Simulation summary

Experimentally, bulk Mo0.5Ru0.5 (alloy) has a band gap of 0 eV (a metal, no gap). When the (100) surface of RuMo (space group #5) (14.0 Å film) is calculated with GGA-PBEsol, the calculated electronic band gap is 0.0 eV.

In experiments on bulk Ca2FeReO6 (monoclinic double perovskite, P21/c), the band gap is 0.05 eV (approximate, below 150 K, photoelectron spectroscopy). We ran vdW-DF2 on the (010) surface of Ca2FeReO6 (space group P21/c) (8.3 Å film) (remark: doubtful) and found that its calculated electronic band gap is 0.0 eV.

When Cd2Mg2S3Se (space group #47) is calculated with HSE06 hybrid DFT, the calculated electronic band gap is 0.9 eV.

We ran HSE06 hybrid DFT on the (001) surface of SrIrIn2 (space group Cmcm) (12.1 Å film) and found that its calculated electronic band gap is 0.0 eV.